Calculated properties

Mg2CdZnTe4 [P-4m2], at 3 GPa / DFT-PBEsol (remark: doubtful: two programs disagree under PBEsol) / birefringence (extraordinary less ordinary index) -0.042
MgZn2F6 [P-31m], external pressure of 12 GPa / DFT-r2SCAN (remark: doubtful: two programs disagree under PBEsol) / birefringence (extraordinary less ordinary index) -0.041
HfSn2O6 [P-31m], +2.4% strain along [0001], no Poisson relaxation / DFT-PBEsol (remark: doubtful: two programs disagree under PBEsol) / birefringence (extraordinary less ordinary index) -0.047
CsVCl6 [F-43m] / EV93 / birefringence (extraordinary less ordinary index) 0.000
LuGaB2O6 [R-3] / DFT-PBEsol / birefringence (extraordinary less ordinary index) -0.099
Mg2BeP2 [P3m1] / DFT-PBEsol (remark: doubtful: two programs disagree under PBEsol) / birefringence (extraordinary less ordinary index) 0.178
CsRbInGaO4 [I-4], external pressure of 9 GPa / DFT-PBEsol (remark: doubtful: two programs disagree under PBEsol) / birefringence (extraordinary less ordinary index) -0.068
Rb3ReO4 [I-42m], on the lattice of Cs3ReO4 / DFT-r2SCAN (remark: doubtful: two programs disagree under PBEsol) / birefringence (extraordinary less ordinary index) -0.036
Y2VAsO8 [I-4m2] / DFT-PBEsol / birefringence (extraordinary less ordinary index) 0.182
Mg2BeCdS4 [R3m] / DFT-PBEsol / birefringence (extraordinary less ordinary index) -0.003
Mg3BeSe4 [P-43m] / DFT-PBEsol / birefringence (extraordinary less ordinary index) 0.000
YScO2S [P4mm] / DFT-r2SCAN / birefringence (extraordinary less ordinary index) -0.018